DFT-r2SCAN gives the (100) surface of TiCoGa4Ge (P4/mmm) (no spin) a work function of 4.4 eV.

DFT-r2SCAN predicts that the (211) face of TbIr2P (Pnma) has a work function of 4.1 eV.

r²SCAN+rVV10 predicts that the (150) surface of Sr3Bi2O (Cmcm) has a work function of 3.4 eV.

DFT-r2SCAN predicts that the (111) face of ZrTaRu2 (P4/mmm) has a work function of 4.2 eV.

DFT-r2SCAN gives the (10-10) face of CoGa2Al6 (P-62m) (spin-restricted) a work function of 4.3 eV.

DFT-r2SCAN predicts that the (211) surface of Au2HfAl (Fm-3m) has a work function of 4.2 eV.

DFT-r2SCAN gives the (20-25) face of Eu2Pd6Si (R-3m) a work function of 3.9 eV.

DFT-r2SCAN gives the (11-2) face of LiSn4Se8 (C2/m) a work function of 4.9 eV.

DFT-r2SCAN gives the (21-1) face of arsenopyrite-type CoSb2 (spin-restricted) a work function of 4.7 eV.

r²SCAN+rVV10 predicts that the (001) face of HfPd2Hg2 (P4/nmm) has a work function of 4.2 eV.

DFT-r2SCAN predicts that the (021) face of HfAlSi (Cmcm) has a work function of 4.2 eV.

DFT-r2SCAN gives the (10-1) face of Sc6C4O (C2/m) a work function of 3.4 eV.